First-principles data

## S solute at the (112̄1)[11̄00] symmetrical tilt grain boundary in hcp Ru, one segregated atom for every 0.84 nm² of boundary
r2SCAN meta-GGA results
remark: only its sign was checked against measurements; the host has moments that may be an artifact
Rice-Wang change in the work of separation per solute atom (negative if embrittling) (solute left where the cleavage finds it): -2.75 eV
change in the work of separation per area (solute left where the cleavage finds it): -0.53 J/m²

## Cl at the Σ7 (321)[-111] symmetric tilt grain boundary in fcc Ir, one solute atom per 0.83 nm²
RPBE results
remark: only its sign in r2SCAN was checked against measurements
Rice-Wang change in the work of separation per solute atom (negative if embrittling) (solute left where the cleavage finds it): -3.62 eV

## Cl substituting for Al at the coincidence interface of Al-terminated θ-CuAl2(001) with Ti(0001), one solute atom per 1.08 nm², matched at 3:15 surface cells, rotated by 15°, Ti strained by 0.1% and -3.6%
GGA-PBEsol results
remark: the same calculation in r2SCAN missed its lab check; an idealized interface, with no sites tried inside the Ti; the partner has distorted; the interface was relaxed in a higher electronic state; the conductor would break within itself first
Rice-Wang change in the work of separation per solute atom (negative if embrittling) (solute on the CuAl2 fracture surface): -1.33 eV

## P-doped Σ3(110) twist grain boundary in bcc molybdenum, one segregated atom for every 0.84 nm² of boundary
GGA-PBEsol results
remark: only its sign in r2SCAN was checked against measurements
Rice-Wang change in the work of separation per solute atom (negative if embrittling) (solute at its most stable site on either fracture surface): -1.68 eV

## H at the Rh(111)/TiN(111) coincidence interface with N-terminated TiN, A = 1.00 nm² per solute, coincidence lattice of 16:13 surface meshes, azimuthal rotation 13.9°, TiN strained by -0.4% and -0.4%
RPBE results
remark: the same calculation in r2SCAN missed its lab check; an idealized interface, with no sites tried inside the TiN
Rice-Wang change in the work of separation per solute atom (negative if embrittling) (solute on the Rh fracture surface): -0.74 eV

## Si segregated to the coincidence interface between Cu(111) and C-terminated 3C-SiC(1̄1̄1̄), A = 0.72 nm² per solute, coincidence lattice of 13:9 surface meshes, azimuthal rotation 13.9°, SiC strained by -1.4% and -1.4%
r2SCAN meta-GGA results
remark: this method missed its lab check; an idealized interface, with no sites tried inside the SiC; includes a transfer of charge that parted faces wouldn't have
Rice-Wang change in the work of separation per solute atom (negative if embrittling) (solute on the SiC fracture surface): -0.77 eV
change in the work of separation per area (solute on the SiC fracture surface): -0.17 J/m²

## aluminum impurity at the CSL Σ3 (112)[11̄0] symmetric tilt boundary in face-centred cubic rhodium, one segregated atom for every 0.71 nm² of boundary
r2SCAN meta-GGA results
remark: only its sign was checked against measurements
Rice-Wang change in the work of separation per solute atom (negative if embrittling) (solute at its most stable site on either fracture surface): -0.28 eV
change in the work of separation per area (solute at its most stable site on either fracture surface): -0.06 J/m²

## interstitial B at the Σ3 (112)[1-10] symmetric tilt grain boundary in fluorite CoSi2, one segregated atom for every 1.04 nm² of boundary
RPBE results
remark: not checked against measurements; the fracture surfaces are metastable
Rice-Wang change in the work of separation per solute atom (negative if embrittling) (solute left where the cleavage finds it): -0.42 eV